1. Si3Ge (space group P-4m2) in which Ti replaces 2.08% of the Si atoms (7.5×10²⁰ cm⁻³), ordered alloy, periodic array of neutral dopants, site beside 2 Si and 2 Ge, at the undoped r2SCAN lattice, no spin-orbit coupling: LAK on r2SCAN geometries (remark: not checked against measurements) mean energy of the Ti d level in the conduction band relative to the VBM 1.48 eV, E_min − E_VBM for the Ti d level in the conduction band 1.01 eV, highest energy of the Ti d manifold in the CB relative to the VB edge 2.61 eV, occupancy of the Ti d level in the conduction band 0.0 %, weight on the Ti site of the Ti d level in the CB 57 %
2. SiC (polytype 3C, space group F-43m, dopant Ti, C-site dopant occupancy 3.12%, concentration 1.5×10²¹ cm⁻³), periodic array of neutral dopants, at the undoped r2SCAN lattice, site symmetry 3m, no spin-orbit coupling: TASK on r2SCAN geometries (remark: not checked against measurements) mean energy of the Ti d level in the conduction band relative to the VBM 3.79 eV, E_min − E_VBM for the Ti d level in the conduction band 2.83 eV, highest energy of the Ti d manifold in the CB relative to the VB edge 5.86 eV, occupancy of the Ti d level in the conduction band 0.0 %, weight on the Ti site of the Ti d level in the CB 40 %